Calculated properties

[r2SCAN+rVV10] GeTe2 (space group P-3m1, trigonal), (11-20) face: work function φ = 5.13 eV
[r2SCAN meta-GGA] Mn2FeB2 (space group Cmmm, orthorhombic), (101) face: work function φ = 4.67 eV
[r2SCAN meta-GGA] MnZnGa (space group P63/mmc), (10-11) surface: work function φ = 4.29 eV
[r2SCAN meta-GGA] C14 TbMg2, (11-20) face: work function φ = 3.64 eV
[r2SCAN meta-GGA] Mn5ZnGa4 (space group P4/mmm), (110) surface: work function φ = 4.42 eV
[r2SCAN meta-GGA] Ti2Sn3 (space group Cmce, orthorhombic), (110) face: work function φ = 3.91 eV
[r2SCAN meta-GGA] B2 TiBe, (221) face: work function φ = 4.03 eV
[r2SCAN meta-GGA] DyAg2Al2 (space group P4/nmm, tetragonal), (111) face: work function φ = 4.01 eV
[r2SCAN+rVV10] NdPtAl3 (space group I4mm, tetragonal), (110) face: work function φ = 4.01 eV
[r2SCAN meta-GGA] V12FeGe3 (space group Pmmm, orthorhombic), (011) face: work function φ = 4.18 eV
[GGA-PBEsol] FeB-type ThSi, (001) face: work function φ = 3.23 eV
[r2SCAN meta-GGA] Ti2VIn (space group Fm-3m, cubic), (110) face: work function φ = 4.34 eV